Calculated properties

Q: What does r2SCAN give for the (101) surface of Y5PtZn4 in P4/mmm (6.9 Å film)?
A: The N(E) within ~0.2 eV of EF is 0.993 states/eV per atom.

Task: estimate the r2SCAN result for Ti2TaPt3 in Imma.
Answer: N(E) within ~0.4 eV of EF 0.787 states/eV per atom

Task: estimate the r2SCAN result for Ir3Ni in P4/mmm.
Answer: N(E) within ~0.4 eV of EF 1.040 states/eV per atom

Q: What does r2SCAN+D3(BJ) give for HfS2Br2 in C2/m?
A: The harmonic mean of the directional hole effective masses is 2.428 m0.

Q: What does PET-OMat-S (machine-learned potential) give for strontium lead selenide (SrPb4Se5) in Immm?
A: The bulk modulus B0 is 44 GPa.

Task: estimate the r2SCAN result for a S-for-N substitution in zirconium indium nitride (Zr2InN) in P63/mmc (1-in-8 replacement).
Answer: lattice constant a 3.329 angstrom, c 14.93 angstrom, mean distance between the dopant and its 6 nearest neighbours 2.438 angstrom and volumetric strain based on volume per atom 2.501 %

Q: What does r2SCAN give for a neutral S vacancy in Al2S2Se in I41md (40-atom cell, from the pure elements)?
A: The E_form is 3.90 eV.

Task: estimate the r2SCAN result for the (110) surface of La-Ni-Bi compound LaNiBi in F-43m (film thickness 4.7 Å).
Answer: theoretical band gap 0.75 eV

Task: estimate the PBEsol result for an In-for-Ge substitution (site 2 of 7) in yttrium germanide (Y4Ge7) in P21 (1-in-28 replacement).
Answer: energy of substitution 0.80 eV

Q: What does LDA give for a neutral V vacancy in a sheet of VPO5 (28-atom cell)?
A: The net μ_spin per cell is 1 μ_B and the maximum spin magnetic moment on a single atom is 0.414 μ_B.

Q: What does r2SCAN give for a Bi-for-Ta substitution in strontium tantalum oxide (Sr3Ta2O7) in I4/mmm (1-in-4 replacement)?
A: The lattice constant a is 4.097 angstrom, the c is 21.08 angstrom, the mean distance between the dopant and its 6 nearest neighbours is 2.305 angstrom and the volumetric strain based on volume per atom is 5.777 %.

Q: What does PET-OMat-S+D3(BJ) (machine-learned potential) give for Al4Se3S3 in Cm?
A: The Hill shear modulus is 21.77 GPa, the Hill-averaged Young's modulus is 54.92 GPa, the largest normal-mode wavenumber at the simulation cell's Brillouin-zone center is 482.2 cm-1, the enthalpy of mixing ΔH_mix from the Cmc21 end members Al2S3 and Al2Se3 is 13.80 meV per atom and the VRH Poisson's ratio is 0.261.

Task: estimate the r2SCAN+SOC result for an Au-for-Ir substitution (next to 10 Ir and 2 Rh) in Ir-Rh compound Ir7Rh in Fm-3m (1-in-28 replacement).
Answer: N(E) within ~0.4 eV of EF 0.967 states/eV per atom

Q: What does PBEsol give for a neutral Pt vacancy (site 2 of 2) in Ti2MnPt2CuAl2 in P-4m2 (cell size N_atoms = 32)?
A: The N(E) within ~0.4 eV of EF is 0.512 states/eV per atom.

Task: estimate the optB88-vdW result for a neutral Te vacancy in TaMoSe3Te in Pmm2 (24-atom supercell, elemental reference states) (remark: doubtful: the cells may differ in a second way, such as a distortion that only some of them made, so their differences needn't come from the stated change).
Answer: E_form 2.13 eV

Q: What does r2SCAN give for the (10-10) surface of Sc-Co-In compound Sc3CoIn in P63/mmc (film thickness 5.9 Å)?
A: The average distance from each atom to its closest neighbor is 2.561 angstrom, the film thickness t from the outermost nuclear positions is 3.962 angstrom and the shortest interatomic distance d_min is 2.354 angstrom.